{"compound": "amorphous In-Ga-O with In:Ga = 1:2", "system": "O atom (bonded to 3 In and 1 Ga; 3.22 Å from the defect) at interstitial H (charge +1; as a hydroxyl; nearest metals Ga at 2.3 Å, In at 2.4 Å, In at 2.6 Å, Ga at 2.7 Å and In at 2.9 Å)", "method": "LAK on r2SCAN geometries", "remark": "such values missed their lab check; a learned potential made the glass; the sign means little, as η is near 1", "quadrupole coupling C_Q of ¹⁷O [MHz]": 1.46}
{"compound": "amorphous In-Ga-Zn-O (In:Ga:Zn = 3:2:1)", "system": "O atom (bonded to 3 In and 1 Zn; 3.98 Å from the defect) at interstitial H (charge +1; as a hydroxyl; nearest metals Ga at 2.5 Å, In at 2.6 Å, In at 2.8 Å, In at 3.1 Å and In at 3.3 Å)", "method": "r2SCAN meta-GGA", "remark": "such values missed their lab check; a learned potential made the glass", "quadrupole coupling C_Q of ¹⁷O [MHz]": -2.38, "field-gradient asymmetry η": 0.56}
{"compound": "amorphous In-Ga-O with In:Ga = 1:1", "system": "O atom (bonded to 2 In and 1 Ga; 2.59 Å from the defect) at an O vacancy holding one H (charge +1; as H on metal; the missing O was bonded to 1 In and 2 Ga; nearest metals Ga at 1.6 Å, In at 2.2 Å, Ga at 2.8 Å, In at 3.4 Å and Ga at 3.6 Å)", "method": "HSE06 on r2SCAN geometries", "remark": "such values missed their lab check; a learned potential made the glass; includes a lasting rearrangement of the glass", "quadrupole coupling C_Q of ¹⁷O [MHz]": 4.20}
{"compound": "amorphous In-Ga-O with In:Ga = 2:1", "system": "O atom (of a hydroxyl; neighbours Ga at 1.98 Å (which has 5 O), In at 2.11 Å (6 O), In at 2.22 Å (6 O); H at 1.004 and 2.26 Å; 1.0 Å from the defect) at two interstitial H from a split H2 (charge 0; as one H on metal and a hydroxyl; the metals nearest to either H are In at 1.7 Å, Ga at 2.5 Å, In at 2.7 Å, In at 2.8 Å and In at 3.0 Å)", "method": "LAK on r2SCAN geometries", "remark": "such values missed their lab check; a learned potential made the glass", "quadrupole coupling C_Q of ¹⁷O [MHz]": -4.86, "field-gradient asymmetry η": 0.22}
{"compound": "amorphous In-Ga-Zn oxide (In:Ga:Zn = 1:3:6)", "system": "O atom (bonded to 1 In, 1 Ga and 1 Zn at 1.82 to 2.03 Å), defect-free, quenched sample 7", "method": "r2SCAN meta-GGA", "remark": "such values missed their lab check; a learned potential made the glass", "quadrupole coupling C_Q of ¹⁷O [MHz]": 4.65, "field-gradient asymmetry η": 0.23}
{"compound": "amorphous Ga-Zn-O with Ga:Zn = 5:1", "system": "O atom (of a hydroxyl; neighbours Ga at 1.86 Å (which has 5 O), Ga at 1.94 Å (5 O); H at 0.997 Å; 1.0 Å from the defect) at interstitial H (charge +1; as a hydroxyl; nearest metals Ga at 2.3 Å, Ga at 2.3 Å, Ga at 2.5 Å, Ga at 3.3 Å and Ga at 3.3 Å)", "method": "LAK on r2SCAN geometries", "remark": "such values missed their lab check; a learned potential made the glass", "quadrupole coupling C_Q of ¹⁷O [MHz]": 6.49, "field-gradient asymmetry η": 0.61}
{"compound": "amorphous In-Ga-Zn oxide (In:Ga:Zn = 2:1:3)", "system": "O atom (bonded to 1 Ga and 2 Zn at 1.79 to 1.94 Å), defect-free, quenched sample 4", "method": "HSE06 on r2SCAN geometries", "remark": "such values missed their lab check; a learned potential made the glass", "quadrupole coupling C_Q of ¹⁷O [MHz]": 4.79}
{"compound": "amorphous Ga2O3", "system": "O atom (bonded to 3 Ga at 1.85 to 1.93 Å) (the higher in coupling of 2 such), defect-free, quenched sample 6", "method": "r2SCAN meta-GGA", "remark": "such values missed their lab check; a learned potential made the glass", "quadrupole coupling C_Q of ¹⁷O [MHz]": 5.14, "field-gradient asymmetry η": 0.58}
{"compound": "amorphous In-Ga-Zn-O (In:Ga:Zn = 2:3:1)", "system": "O atom (bonded to 2 In and 1 Ga; 2.76 Å from the defect) at an O vacancy holding one H (charge +1; as H on metal; the missing O was bonded to 2 In and 2 Ga; nearest metals In at 2.1 Å, Ga at 2.2 Å, Ga at 2.4 Å, In at 2.5 Å and Zn at 2.9 Å)", "method": "r2SCAN meta-GGA", "remark": "such values missed their lab check; a learned potential made the glass", "quadrupole coupling C_Q of ¹⁷O [MHz]": 5.05, "field-gradient asymmetry η": 0.38}
{"compound": "amorphous In-Ga-Zn-O (In:Ga:Zn = 10:1:1)", "system": "O atom (bonded to 3 In and 1 Zn; 3.74 Å from the defect) at an O vacancy holding two H (charge 0; as two H on metals; the missing O was bonded to 2 In and 1 Ga; nearest metals In at 1.8 Å, In at 2.1 Å, Ga at 2.9 Å, In at 3.2 Å and In at 3.5 Å)", "method": "HSE06 on r2SCAN geometries", "remark": "such values missed their lab check; a learned potential made the glass", "quadrupole coupling C_Q of ¹⁷O [MHz]": 2.40}
{"compound": "amorphous In-Ga-Zn-O (In:Ga:Zn = 1:4:1)", "system": "O atom (bonded to 1 In, 2 Ga and 1 Zn; 3.94 Å from the defect) at an O vacancy holding one H (charge -1; as H on metal; the missing O was bonded to 1 In, 2 Ga and 1 Zn; nearest metals Zn at 2.1 Å, In at 2.2 Å, Ga at 2.2 Å, Ga at 2.8 Å and Zn at 3.1 Å)", "method": "r2SCAN meta-GGA", "remark": "such values missed their lab check; a learned potential made the glass; it may ionize in a larger cell; metals trap two of the electrons, and in HSE06 such forms are almost never as stable as charge +1; the sign means little, as η is near 1", "quadrupole coupling C_Q of ¹⁷O [MHz]": 1.43, "field-gradient asymmetry η": 0.97}
{"compound": "amorphous In-Zn-O with In:Zn = 5:1", "system": "O atom (bonded to 3 In; to 4 In without the defect; 3.41 Å from the defect) at interstitial H (charge -1; as H on metal; nearest metals In at 1.7 Å, In at 2.5 Å, In at 3.1 Å, In at 3.3 Å and In at 3.4 Å)", "method": "r2SCAN meta-GGA", "remark": "such values missed their lab check; a learned potential made the glass; usually not the lowest form at this charge; includes a lasting rearrangement of the glass", "quadrupole coupling C_Q of ¹⁷O [MHz]": 3.83, "field-gradient asymmetry η": 0.33}
{"compound": "amorphous In-Ga-O with In:Ga = 1:5", "system": "O atom (bonded to 3 Ga; 2.64 Å from the defect) at an O vacancy (charge +2; the missing O was bonded to 4 Ga; nearest metals Ga at 2.1 Å, Ga at 2.3 Å, Ga at 2.4 Å, Ga at 2.7 Å and Ga at 3.1 Å)", "method": "r2SCAN meta-GGA", "remark": "such values missed their lab check; a learned potential made the glass; includes a lasting rearrangement of the glass", "quadrupole coupling C_Q of ¹⁷O [MHz]": 6.53, "field-gradient asymmetry η": 0.27}
{"compound": "amorphous In-Ga-Zn-O (In:Ga:Zn = 1:2:1)", "system": "O atom (bonded to 2 Ga and 1 Zn; 2.74 Å from the defect) at an O vacancy holding one H (charge +1; as H on metal; the missing O was bonded to 1 In and 2 Ga; nearest metals Ga at 1.7 Å, In at 2.7 Å, Ga at 2.9 Å, Ga at 3.0 Å and Zn at 3.1 Å)", "method": "LAK on r2SCAN geometries", "remark": "such values missed their lab check; a learned potential made the glass", "quadrupole coupling C_Q of ¹⁷O [MHz]": -4.52}
{"compound": "amorphous Ga-Zn-O with Ga:Zn = 1:1", "system": "O atom (neighbours Ga at 1.93 Å (which has 5 O), Ga at 1.95 Å (4 O), Zn at 2.01 Å (4 O), Zn at 2.22 Å (4 O); 2.64 Å from the defect) at an O vacancy (charge 0; the missing O was bonded to 1 Ga and 3 Zn; nearest metals Zn at 1.4 Å, Zn at 1.8 Å, Zn at 2.1 Å, Ga at 2.2 Å and Ga at 3.5 Å)", "method": "r2SCAN meta-GGA", "remark": "such values missed their lab check; a learned potential made the glass", "quadrupole coupling C_Q of ¹⁷O [MHz]": -2.37, "field-gradient asymmetry η": 0.66}
{"compound": "amorphous In-Ga-O with In:Ga = 3:1", "system": "O atom (bonded to 3 In; 2.93 Å from the defect) at an O vacancy holding one H (charge +1; as H on metal; the missing O was bonded to 3 In and 1 Ga; nearest metals In at 2.1 Å, In at 2.1 Å, Ga at 2.4 Å, In at 2.6 Å and In at 3.6 Å)", "method": "HSE06 on r2SCAN geometries", "remark": "such values missed their lab check; a learned potential made the glass", "quadrupole coupling C_Q of ¹⁷O [MHz]": 5.46}